First-principles data

## monoclinic Ga2MgTe4 in Pc
r2SCAN+rVV10 results
volume per atom: 31.9 Å^3/atom

## tetragonal ZrNaSb in P4/nmm
DFT (r2SCAN) results
highest magnetic moment on any atom: 0.41 μB
net magnetization: 0.00 T
abs(P(E_F)): 0.00 %
energy change from FM to the most stable non-FM ordering: -15 meV per magnetic atom

## trigonal MoTa4In4Se10 in P-3m1
r2SCAN+rVV10, harmonic results
lowest zone-center optical phonon frequency from r2SCAN (imaginary modes shown as negative): 5 1/cm
frequency of the top phonon branch at Γ at the r2SCAN level, ignoring LO-TO splitting: 289 1/cm
lowest wavenumber of the cell-doubling phonons calculated with r2SCAN (negative if imaginary): -280 1/cm
wavenumber of the largest-magnitude imaginary phonon at the r2SCAN level including dispersion interactions (negative by convention, 0 if none): -280 1/cm
highest r2SCAN phonon frequency: 289 1/cm

## C15 Co2Hf, (110)-oriented surface
DFT (r2SCAN) results
surface energy σ: 2.63 J m⁻²

## Au2InAlTe4 in I222
DFT (r2SCAN) results
volume per atom: 32.4 Å^3/atom

## triclinic AgCa2N in P-1
DFT (r2SCAN) results
volume per atom: 20.2 Å^3/atom

## rhombohedral Sn29Zn5Ba4Cs2 in R3
r2SCAN+rVV10 results
shear modulus of elasticity: 24 GPa
tensile modulus: 60 GPa

## hexagonal BeCaSi in P63/mmc
DFT (r2SCAN) results
bulk modulus B: 66 GPa

## tetragonal IrRh2Fe2LiO8 in P43212, (101)-oriented surface
r2SCAN+U results
surface energy σ: 1.60 J m⁻²

## pyrargyrite silver thioantimonite in R3c
r2SCAN+rVV10 results
ρ: 5.86 g/cm³
ΔE vs. competing phases: 15 meV atom⁻¹
atomisation energy per atom: 3.27 eV/atom
measured: density 5.85 g/cm³ (pyrargyrite, pure mineral)

## orthorhombic MoSnO4 in Cmmm
hybrid DFT (HSE06) results
calculated E_g (direct): 1.38 eV

## monoclinic Mo2SrO7 in C2/c, (100)-oriented surface
DFT (r2SCAN) results
surface energy σ: 0.19 J m⁻²

## cubic Sc2Ba3Si3Te12 in Ia-3d
r2SCAN+rVV10 results
shear modulus of elasticity: 17 GPa
tensile modulus: 45 GPa

## tetragonal ZnHg3S4 in I-42m, temperature: 600, bands: hse06, carriers: electrons, doping: 19
phonons at Γ and the response to a field (r2SCAN+rVV10) results
static permittivity entered in the AMSET transport calculation: 19.0
effective polar optical phonon energy ħω_po: 21 meV

## C5H8ON2F4 in C2/c, (001) surface
r2SCAN+rVV10 results
surface energy σ: 0.16 J m⁻²

## tetragonal Bi2TaTi in P4mm
r2SCAN+D4 results
enthalpy of formation: -0.09 eV/atom

## hexagonal Ti4MgGeN4 in P63/mmc, (10-16)-oriented surface
DFT (r2SCAN) results
surface energy σ: 2.09 J m⁻²

## Sc2Zr6TiC9 in P-31m
DFT (r2SCAN) results
bulk modulus B: 213 GPa

## monoclinic InSbS in C2/m
r2SCAN+rVV10 results
volume per atom: 29.5 Å^3/atom

## trigonal Nb6Mg3O11 in P-3m1
hybrid DFT (HSE06) results
calculated band gap E_g: 1.22 eV

## trigonal AlZnCu2 in P3m1
DFT-PBEsol results
enthalpy of formation: -0.08 eV/atom

## trigonal Al4GaZn3 in P3m1
DFT (r2SCAN) results
calculated band gap E_g: 0.00 eV

## monoclinic TaTlO2F2 in P21/c
DFT (r2SCAN) results
enthalpy of formation: -2.85 eV/atom

## Ru2WO6 in Pna21
r2SCAN+U results
highest magnetic moment on any atom: 0.62 μB
net magnetization: 0.00 T
energy change from FM to the most stable non-FM ordering: -21 meV per magnetic atom